AgNbWO6 (space group P-31c) by HSE06 → calculated band gap 2.88 eV
YPuO4 (space group P4/mmm) by r2SCAN shifted to the HSE06 gap → calculated onset above band gap 0.40 eV, onset of direct absorption at 10 per μm 2.11 eV, direct absorption at 589 nm 9.9 per μm, efficiency of an ideal solar cell 0.5 μm thick by direct absorption 19.1 %
AgBi4F13 (space group I-4) by r2SCAN shifted to the HSE06 gap+SOC → refractive index at 589 nm (across c) 1.84, refractive index at 589 nm (along c) 1.86
Cs4Au3Tl (space group Pmm2) by HSE06 → calculated band gap 0.00 eV
MgNiAs (space group Pnma) by r2SCAN → volume 14.9 Å³/atom
Bi2SbS4Cl (space group C2/m) by r2SCAN+rVV10 → mean electron mass 0.17 m_e
NpPuS3 (space group Pnma) by r2SCAN → magnetisation 0.91 T, spin polarisation at Fermi level 100 %
NiCu2Al3 (space group Cmmm) by r2SCAN → absorption of a small sphere in water (400 to 700 nm) 12 μm²/μm³, absorption of a small sphere in water (700 to 1350 nm) 5.2 μm²/μm³
LiC3O3N3H3Cl (space group R3m) by r2SCAN+rVV10 → mean Bader charge (Li) 0.91 e, mean Bader charge (C) 2.05 e, mean Bader charge (O) -1.29 e, mean Bader charge (N) -1.33 e, mean Bader charge (H) 0.52 e, mean Bader charge (Cl) -0.77 e
MgUF6 (space group Fm-3m) by r2SCAN+U shifted to the HSE06 gap → onset of direct absorption at 10 per μm 6.96 eV, direct absorption at 589 nm 0.00 per μm, efficiency of an ideal solar cell 0.5 μm thick by direct absorption 0.1 %
CaCuAgIn (space group F-43m) by r2SCAN → reflectance (450 nm) 60 %, reflectance (550 nm) 77 %, reflectance (633 nm) 78 %, reflectance (650 nm) 78 %
Hf2ZrSb (space group Cmcm) by r2SCAN → colour CIELAB (L*) 74, colour CIELAB (a*) 5, colour CIELAB (b*) 4, colour CIELAB (C*) 6